First-principles data

Calculations on Bi₂RuFeO₆ (R3) with DFT-PBE yield a DOS(EF) of 0.485 states/eV per atom, a spin polarization P close to the Fermi level of 70.64 % and a maximum local spin moment of 3.421 Bohr magnetons.
With DFT-PBEsol, we obtain for TiTa (Cmmm) a DOS(EF) of 1.786 states/eV per atom and an average electron speed at the Fermi level of 3.562 10⁵ m/s.
Calculations on L12 Pt₃Pb (Pm3̄m) (on the lattice of Pt3Sn) with DFT-PBE yield a DOS(EF) of 0.301 states/eV per atom and an average electron speed at the Fermi level of 2.862 10⁵ m/s.
Calculations on Cs₂CuInCl₆ (Fm3̄m) with PW91 yield a DOS(EF) of 0.081 states/eV per atom.
Calculations on Ti2SeTe3 (P3m1) (on the lattice of Mo2SeTe3) with rev-vdW-DF2 yield a DOS(EF) of 0.582 states/eV per atom, an elastic stiffness c11 of 54.32 GPa, an elastic stiffness c12 of 76.90 GPa, an elastic stiffness c13 of 18.55 GPa, an elastic stiffness c33 of 53.84 GPa and an elastic stiffness c44 of 6.83 GPa.
Calculations on Sn7Ge (P-43m) with DFT-PBEsol yield a DOS(EF) of 0.077 states/eV per atom.